{"compound": "Mo", "space_group": "Im-3m", "method": "DFT (r2SCAN)", "density [g/cc]": 10.19, "cohesive energy [eV per atom]": 5.63, "DOS at the Fermi level [per eV per atom]": 0.553, "experimental value": "density = 10.2 g/cm³ (bc cubic, 293 K), cohesive energy = 6.83 eV per atom (bcc, heat of sublimation)"}
{"compound": "CuPS", "space_group": "Pbcn", "method": "DFT (r2SCAN)", "density [g/cc]": 4.06, "E_hull (compound itself excluded from the hull) [meV/atom]": 2, "cohesive energy [eV per atom]": 3.71}
{"compound": "BaO", "space_group": "P63/mmc", "method": "r2SCAN+rVV10", "density [g/cc]": 6.17, "E_hull (compound itself excluded from the hull) [meV/atom]": 8, "cohesive energy [eV per atom]": 5.36, "experimental value": "BaO (Fm-3m): cohesive energy = 235 kcal/mol (atomization energy per formula unit); BaO (halite, Fm-3m): density = 6.09 g/cm³ (calculated from molar volume)"}
{"compound": "Zr2Hf2RbN5", "space_group": "R3m", "method": "DFT (r2SCAN)", "density [g/cc]": 8.57, "E_hull (compound itself excluded from the hull) [meV/atom]": 10, "cohesive energy [eV per atom]": 6.58, "DOS at the Fermi level [per eV per atom]": 0.05}